First-principles data

We ran HSE06 on ordered Rb0.5Na0.5InSi (P4mm, No. 99) and found that its E_f is 0.06 eV atom⁻¹.
We ran HSE06 on KRbHgTe (F-43m, No. 216) and found that its E_f is -0.83 eV atom⁻¹.
We ran r2SCAN+SOC on HfTaN (Pmn2_1, No. 31) and found that its E_f is -1.22 eV atom⁻¹.
We ran LDA on Na2ZrSe3 (C2/m, No. 12) (remark: doubtful: it includes the strain energy of another functional's geometry) and found that its E_f is -1.31 eV atom⁻¹.
We ran r2SCAN on Ta2Co3Al (Cmmm) and found that its E_f is -0.17 eV atom⁻¹.
We ran PBEsol on KGaSnSeS3 (P1, No. 1) and found that its E_f is -0.71 eV atom⁻¹.
When ScInCl4Br2 (C2, No. 5) is calculated with r2SCAN+D3(BJ), the E_f is -1.88 eV atom⁻¹.
We ran PET-OMat-S (machine-learned potential) on Mg3Sc3Au2 (P-62m, No. 189) and found that its E_f is -0.46 eV atom⁻¹.
We ran MACE-MPA-0 (machine-learned potential) on Ba3O2Te (P-3m1) and found that its E_f is -2.18 eV atom⁻¹.
When ScBrI2 (C2/m, No. 12) is calculated with r2SCAN+D3(BJ), the E_f is -1.80 eV atom⁻¹.
We ran r2SCAN on Ti4CN3 (I4/mmm, No. 139) (remark: doubtful: two programs disagree under PBEsol) and found that its E_f is -1.76 eV atom⁻¹.
When Sc6Se3Te2O (C2/m, No. 12) is calculated with r2SCAN+D3(BJ), the E_f is -1.78 eV atom⁻¹.
We ran HSE06 on K2PtAs2 (Cmcm, No. 63) and found that its E_f is -0.62 eV atom⁻¹.
We ran RPA@PBEsol on SrTi2C2 (I4/mmm, No. 139) (remark: doubtful: it includes the strain energy of another functional's geometry) and found that its E_f is -0.25 eV atom⁻¹.
When RuCu (P4mm, No. 99) is calculated with r2SCAN, the E_f is 0.24 eV atom⁻¹.
We ran PBEsol on Na5InO4 (C2/m) and found that its E_f is -1.33 eV atom⁻¹.
Experiment gives Mn2O3 (phase not stated) a formation enthalpy of -971 kJ/mol (298 K). When corundum-type Mn2O3 (R-3c) is calculated with RPA@r2SCAN, the E_f is -1.94 eV atom⁻¹.
We ran SevenNet-0 (machine-learned potential) on ordered Cs0.5Rb0.5Al0.5In0.5O2 (P2/m, No. 10) and found that its E_f is -1.73 eV atom⁻¹.
When RbTlSe (R3m, No. 160) is calculated with vdW-DF-C09, the E_f is -0.82 eV atom⁻¹.
When Nb2TaMo3 (P2/m, No. 10) is calculated with MS-PBEl (remark: doubtful: it includes the strain energy of another functional's geometry), the E_f is -0.09 eV atom⁻¹.
When Sc2Co3Pt (R-3m, No. 166) is calculated with SevenNet-l3i5 (machine-learned potential), the E_f is -0.59 eV atom⁻¹.
We ran r2SCAN on LiBa2TiO6 (Fm-3m, No. 225) and found that its E_f is -2.40 eV atom⁻¹.
We ran r2SCAN on Mg2RhAu4 (I4/mmm, No. 139) and found that its E_f is -0.40 eV atom⁻¹.
When CoPtNi2 (P4/mmm, No. 123) is calculated with PBEsol, the E_f is -0.05 eV atom⁻¹.
When AuZn2 (C2/m) is calculated with r2SCAN, the E_f is -0.15 eV atom⁻¹.
When ordered TiNbSe0.75S0.25 (I4mm, No. 107) is calculated with r2SCAN+D3(BJ), the E_f is -0.92 eV atom⁻¹.
We ran HSE06 on ordered Hg0.25Cd0.75Se0.25Te0.75 (P3m1, No. 156) and found that its E_f is -0.55 eV atom⁻¹.
We ran PET-OMat-S (machine-learned potential) on TaRu5Al4 (P4/mmm, No. 123) and found that its E_f is -0.63 eV atom⁻¹.
When Mg3Cd2HgTe6 (P3m1, No. 156) is calculated with r2SCAN, the E_f is -0.75 eV atom⁻¹.
We ran MS2 on chalcopyrite silver aluminum selenide and found that its E_f is -0.63 eV atom⁻¹.
When MgCdHg2Se4 (P3m1) is calculated with PET-OMAD-S+D3(BJ) (machine-learned potential), the E_f is -0.47 eV atom⁻¹.
When MgHgSeTe (R3m) is calculated with r2SCAN, the E_f is -0.75 eV atom⁻¹.